compound & symmetry & case & measured & method & remark & result \\
\hline
bronze-phase titanium(IV) oxide & - & -0.5% uniaxial strain along [100] & TiO2 (TiO2 (B), C2/m): band gap 3.0 eV (n-type) & WC & - & calculated energy gap 2.73 eV \\
anticotunnite dilithium oxide & - & +0.75% uniaxial strain along [001] & - & r2SCAN-L & doubtful & directionally averaged hole effective mass (harmonic mean) 1.614 m_e \\
BaS & Pm-3m & - & BaS (NaCl structure, Fm-3m): smallest direct gap 3.94 eV (2 K, at X) & HSE06 & - & calculated minimum direct band gap 2.553 eV; directionally averaged hole effective mass (harmonic mean) 0.456 m_e \\
Co$_2$PtNi$_2$Al$_3$ & Pmm2, No. 25 & - & - & r²SCAN & - & calculated energy gap 0.00 eV \\